At the hybrid DFT (HSE06) level, Cs2MnSnCl6 (space group Fm-3m) shows a magnetization M of 0.00 Bohr magnetons per atom.
At the DFT (r2SCAN) level, CuIn2WO4 (space group P2/m) shows a V/N of 13.8 Å³ per atom.
At the hybrid DFT (HSE06) level, Ga2RuO6 (space group Pna2_1) shows a theoretical direct band gap of 2.03 eV and a crystallographic density Dx of 5.44 g/cm^3.
According to r2SCAN+rVV10, CuWF8 (space group Pnma) has a ΔEf of -2.53 eV per atom.